DFT results

1. In$_2$Se$_5$S (P1): DD-r²SCANH calculated E$_{gap}$ 1.59 eV
2. Ru$_2$Pt (R32): DFT-r2SCAN calculated E$_{gap}$ 0.00 eV
3. cinnabar (HgS) (P3$_2$21), ε$_{biax}$ = +0.8% in the (11$\bar{2}$0) plane: HSE06+D3(BJ) calculated E$_{gap}$ 2.15 eV; vs lab value: unstrained HgS (P3121): band gap 2.1 eV (red form)
4. RbBaAs (P4/nmm), keeping the RbBaSb lattice: DD-r²SCANH calculated E$_{gap}$ 1.41 eV
5. Li$_3$As (Fm$\bar{3}$m): DFT-HSE06 calculated E$_{gap}$ 1.82 eV
6. CdSnZn$_2$Te$_4$ (C2/m), ε$_{biax}$ = +3% in the (010) plane: HISS calculated E$_{gap}$ 0.00 eV
7. KTlPbI$_4$ (Cm): GW (G0W0 from HSE06) calculated E$_{gap}$ 3.62 eV
8. HfO2 (P42/nmc), +3% biaxial strain in the (110) plane: DFT-HSE06 calculated E$_{gap}$ 6.29 eV; vs lab value: unstrained HfO2 (phase not stated): band gap 5.5 eV
9. ZnIn$_2$SnO$_6$ (R3): DFT-r2SCAN calculated E$_{gap}$ 1.89 eV
10. BaMgC$_4$ (Cmmm): HSE12 calculated E$_{gap}$ 3.53 eV
11. tetragonal WO3 (P4/ncc), +2% biaxial strain in the (001) plane: DFT-HSE06 calculated E$_{gap}$ 1.70 eV; vs lab value: unstrained WO3 (P21/c): band gap 2.7 eV (indirect)
12. TaNbVN3 (P-6): BEEF-vdW calculated E$_{gap}$ 0.00 eV
13. ScSb2S4Br (C2/m): r²SCAN+D3(BJ)-ATM calculated E$_{gap}$ 1.55 eV
14. BeMgCd$_2$Te$_4$ (P$\bar{4}$2m), ε$_{biax}$ = -0.8% in the (001) plane: DFT-HSE06 calculated E$_{gap}$ 2.34 eV
15. Zn3AsBr2Cl (Pm, monoclinic): B1WC calculated E$_{gap}$ 2.17 eV
16. PtAl$_4$ (R$\bar{3}$m): DFT-r2SCAN calculated E$_{gap}$ 0.00 eV
17. GaAl3P2As2 (Pmm2): GW (G0W0 from r²SCAN) calculated E$_{gap}$ 2.19 eV
18. BaSr$_3$Mg$_2$P$_4$ (Cm): DFT-HSE06 calculated E$_{gap}$ 1.90 eV
19. Ge$_2$O$_3$ (R$\bar{3}$): DFT-HSE06 calculated E$_{gap}$ 3.89 eV
20. SrPtNi (Imma): HISS+SOC calculated E$_{gap}$ 0.00 eV
21. LiSrCuF$_6$ (P312), +1.5% strain applied along the [1$\bar{1}$00] axis: WC calculated E$_{gap}$ 1.15 eV
22. CdAlAsS (R3m), keeping the CdGaAsS lattice: DFT-HSE06 calculated E$_{gap}$ 2.08 eV
23. MgCuP (P6$_3$mc): DFT-HSE06 calculated E$_{gap}$ 0.99 eV
24. Cu$_3$SbTe$_4$ (I$\bar{4}$2m): DFT-HSE06 calculated E$_{gap}$ 0.00 eV
25. MgCdZn$_4$Se$_4$STe (P1): DFT (LDA) calculated E$_{gap}$ 1.21 eV
26. W$_2$Ag$_2$CuAl$_3$ (P4mm): DFT-r2SCAN calculated E$_{gap}$ 0.00 eV
27. CaO$_2$ (Cmcm), ε$_{biax}$ = -1.5% in the (001) plane: DFT-r2SCAN calculated E$_{gap}$ 2.85 eV
28. MnCo (Pmma): DFT-PBEsol calculated E$_{gap}$ 0.00 eV
29. Ta$_2$CTe$_2$ (R$\bar{3}$m), keeping the Ta$_2$CSe$_2$ lattice: DFT-r2SCAN calculated E$_{gap}$ 0.00 eV
30. ZrZnInAl (Pmmm): HSE12s calculated E$_{gap}$ 0.00 eV
31. NiSn2 (R-3m), on the lattice of AuSn2: DFT-PBEsol calculated E$_{gap}$ 0.00 eV
32. Na2AgCl3 (Immm), +2% biaxial strain in the (001) plane: PBE0 calculated E$_{gap}$ 4.73 eV